Calculated properties

TaSiC2 [P-4m2] | r²SCAN+SOC (remark: doubtful: it includes the strain energy of another functional's geometry) | formation energy -0.1 eV/atom
NiMo [Pm-3m] | SevenNet-0 (machine-learned potential) (remark: without LO-TO splitting) | highest zone-center phonon frequency 159 cm-1